Computed values

CuSiAsS in No. 160; PBEsol; volume: 18.8 Å³/atom
YScAu2Cd2 in No. 99, 4 + 4 superlattice; PET-OMat-S (machine-learned potential); formation energy from the elements: -0.53 eV/atom
ScInTeSe in No. 6, 1 + 1 superlattice; r2SCAN; density ρ: 5.725 g/cm³; mean NN distance: 2.893 angstrom; unit-cell edge length a: 7.489 angstrom; b-axis length: 4.027 angstrom; unit cell dimension c: 7.511 angstrom; conventional-cell β: 110.2 degrees
CaPt2Sb2 in No. 129; MS-PBEl; calculated VBM–CBM gap: 0.00 eV